Computed values

* the reaction MoH2Cp2* → MoH2(Cp)* + (Cp)* on Mo(321) precovered with 1.8 (Cp) per nm², 1.67 nm² cell: harmonic transition-state theory on rev-vdW-DF2 (remark: this method missed its lab check on clean surfaces' barriers; the barrier may be far too high, as the path may not begin at the reactant's lowest pose; any barrier to entering the layer is left out; may be too fast, as any rise to the separated fragments isn't counted) common logarithm of the reaction probability per surface collision from the gas phase at 300 °C, layer blocking not included 0.0
* reaction Zn(C2H5)2* → Zn(C2H5)* + C2H5* on Ru(0001) precovered with 3.1 Me-amd per nm², 1.59 nm² cell, Me-amd: N,N'-dimethylacetamidinate: harmonic transition-state theory on r2SCAN+rVV10//rev-vdW-DF2 (remark: the same calculation in rev-vdW-DF2 missed its lab check on clean surfaces' barriers; any barrier to entering the layer is left out; may be too fast, as any rise to the separated fragments isn't counted) common logarithm of the reaction probability per surface collision from the gas phase at 300 °C, layer blocking not included 0.0
* the reaction WOCl4* → WCl4* + O* on Si-terminated tetragonal WSi2(112) precovered with 12.1 O per nm², 1.24 nm² cell: harmonic transition-state theory on optB88-vdW//rev-vdW-DF2 (remark: the same calculation in rev-vdW-DF2 missed its lab check on clean surfaces' barriers; the barrier may be far too high, as the path may not begin at the reactant's lowest pose; the surface itself rearranges; the layer rearranges into a higher form than its reference, and a lower one may exist; may include a further rebuilding of the surface; may be too fast, as any rise to the separated fragments isn't counted) common logarithm of the reaction probability per surface collision from the gas phase at 300 °C, layer blocking not included -12.6
* Ir(CH2CHCH2)3* dissociation into Ir(CH2CHCH2)2* and CH2CHCH2* on H-precovered Ir(211) (5.5 H/nm²), 1.82 nm² cell: harmonic transition-state theory on rev-vdW-DF2 (remark: this method missed its lab check on clean surfaces' barriers; any barrier to entering the layer is left out; may be too fast, as any rise to the separated fragments isn't counted) common logarithm of the reaction probability per surface collision from the gas phase at 300 °C, layer blocking not included 0.0